Calculated properties

When the (02-1) surface of CuZn3InS5 (P1) (ending in CuZn3InS4 over S, from the bulk band edges) is calculated with hybrid DFT (HSE06), the ionization potential is 6.16 eV.
We ran hybrid DFT (HSE06) on the (112) surface of SrBiSe2F (P4/nmm) (ending in Se (out of SrSe) over Bi, half a plane of F, Se, Sr (out of SrSe) and SrSe, from the bulk band edges) and found that its ionization potential is 5.34 eV.
We ran r2SCAN+rVV10 on Ge1 Te6 Ti1(100) surface (C2/m) (terminated by 2 Te, with 2 Te and Te beneath, from the bulk band edges) and found that its ionization potential is 4.91 eV.
When the (001) facet of LaYS3 (lanthanum yttrium sulfide) (P21/m) (S-terminated, with Y beneath, from the bulk band edges) is calculated with DFT (r2SCAN), the ionization potential is 5.28 eV.
We ran hybrid DFT (HSE06) on the (100) surface of KY(SeO3)2 (Pnma) (ending in Se over O, 2 O and Y, from the bulk band edges) and found that its ionization potential is 6.96 eV.
We ran DFT (r2SCAN) on Cu2 Mg1 S2 Se2 Si1(113) surface (Fmm2) (Cu-terminated, with S beneath, from the bulk band edges) and found that its ionization potential is 5.19 eV.
When the (100) facet of SnNb2O6 (tin niobate) (C2/c) (terminated by half a plane of Sn, with O beneath, from the bulk band edges) is calculated with DFT (r2SCAN), the ionization potential is 5.25 eV.
We ran r2SCAN+rVV10 on the (010) surface of C16H17ClO2Sn (Cc) (ending in H over H (out of HC), C2Cl (out of HC4Cl), H (out of H2C), C (out of HC2), HC, HC, HC (out of HC2), HC (out of H2C), O, H, HC2 (out of HC4Cl), H3C, C (out of HC), H and Sn, from the bulk band edges) and found that its ionization potential is 6.48 eV.
When the (110) surface of LaAuO3 (Pbcm) (ending in 2 O over La, from the bulk band edges) is calculated with hybrid DFT (HSE06), the ionization potential is 5.63 eV.
We ran hybrid DFT (HSE06) on antifluorite dirubidium sulfide(110) surface (Fm-3m) (terminated by half a plane of Rb2S, with Rb2S beneath, from the bulk band edges) and found that its ionization potential is 3.99 eV.
When F6 Mg1 Pd1(01-12) surface (R-3) (F-terminated, with 2 F beneath, from the bulk band edges) is calculated with hybrid DFT (HSE06), the ionization potential is 11.08 eV.
We ran r2SCAN+rVV10 on Bi1 Mg3 Sb1(10-11) surface (P3m1) (Mg-terminated, with Sb beneath, from the bulk band edges) and found that its ionization potential is 3.65 eV.
When Be1 S2 Zn1(110) surface (Pna21) (S-terminated, with Be beneath, from the bulk band edges) is calculated with DFT (r2SCAN), the ionization potential is 6.50 eV.
We ran hybrid DFT (HSE06) on Bi1 Ga1 Ni2 Zr2(101) surface (I-42d) (terminated by half a plane of Ni, with ZrBi, Ni and ZrGa beneath, from the bulk band edges) and found that its ionization potential is 4.29 eV.
We ran hybrid DFT (HSE06) on As1 Be2 Ge2 P3(11-1) surface (C2) (GeP-terminated, with BeP beneath, from the bulk band edges) and found that its ionization potential is 5.71 eV.
We ran DFT (r2SCAN) on the (001) surface of Sr-åkermanite (Sr2MgSi2O7) (P-421m) (ending in 2 Sr over 2 O, from the bulk band edges) and found that its ionization potential is 3.46 eV.
When the (01-12) facet of BaMn(CO3)2 (barium manganese carbonate) (R-3) (O-terminated, with C, O, O and BaMn beneath, from the bulk band edges) is calculated with hybrid DFT (HSE06), the ionization potential is 7.05 eV.
When As1 Ca4 N1 Se1(110) surface (I4mm) (terminated by half a plane of Ca, with Ca2AsNSe beneath, from the bulk band edges) is calculated with hybrid DFT (HSE06), the ionization potential is 2.47 eV.
When the (011) surface of Y2Cu(SO4)2(TeO3)2 (P-1) (ending in half a plane of O over half a plane of S2O2, O, half a plane of O and Y, from the bulk band edges) is calculated with DFT (r2SCAN), the ionization potential is 8.64 eV.
We ran hybrid DFT (HSE06) on Bi1 Cu1 O2(010) surface (C2/m) (Bi1 Cu1 O2-terminated, with Bi1 Cu1 O2 beneath, from the bulk band edges) and found that its ionization potential is 5.36 eV.
When the (110) surface of Sr2CoTaO6 (Fm-3m) (ending in half a plane of O over Sr2CoTaO2, from the bulk band edges) is calculated with hybrid DFT (HSE06), the ionization potential is 7.46 eV.
We ran hybrid DFT (HSE06) on pyrite-type zinc diselenide(110) surface (terminated by ZnSe2 (out of Zn2Se2), with Se beneath, from the bulk band edges) and found that its ionization potential is 5.43 eV.
We ran hybrid DFT (HSE06) on the (001) surface of Ag2Ti2P2S11 (Pnma) (ending in 2 S over 2 Ag, from the bulk band edges) and found that its ionization potential is 6.23 eV.
When C9H7BrCuN3O2(111) surface (P-1) (terminated by OH2 (out of C4O2H4), with C4OH2 (out of C4O2H4) and CuC4N2H beneath, from the bulk band edges) is calculated with hybrid DFT (HSE06), the ionization potential is 5.31 eV.